DFT results

r2SCAN+rVV10 run on amorphous SiO2 with 4.1 OH/nm², reaction SiMe3(NHSiMe3) → hmds* + H* (by N-H scission, opening one of the surface's Si-O bonds; SiMe3(NHSiMe3) = hexamethyldisilazane), surface cell area 1.45 nm² (remark: one patch of a glass that a learned potential made; the slab has a lower form) finished: H–O separation at the saddle point for the bond that forms = 1.34 angstrom, N–Si separation at the saddle point for the bond that forms = 1.81 angstrom, d_TS(N–H) of the bond cleaved in the reaction = 1.15 angstrom, d_TS(O–Si) of the bond cleaved in the reaction = 2.37 angstrom, lower limit of the transition-state imaginary frequency = 373 cm⁻¹